First-principles data

compound  symmetry  method  remark  alloy formation enthalpy from the Fm-3m parent compounds MnNi2In and ReNi2In [meV/atom]
cubic MnRe3Ni8In4  Pm-3m  GGA-PBE  doubtful: the cell and its end members may not have kept one structure  -20.10